Task: estimate the r²SCAN result for CuAg8 (Immm).
Answer: Re(ε) at 633 nm -16 and Im(ε) at 633 nm 1.5

Q: What does r²SCAN give for Hf2Pd4Cu3 (C2/m)?
A: The Re(ε) at 633 nm is 4.5 and the Im(ε) at 633 nm is 22.

Task: estimate the r²SCAN result for Pd2Pt7GaSb2 (Cmmm).
Answer: Re(ε) at 633 nm -3.1 and Im(ε) at 633 nm 33

Task: estimate the r²SCAN result for Mo3 Nb4 Ti1 (Pmmm).
Answer: Re(ε) at 633 nm -4.0 and Im(ε) at 633 nm 25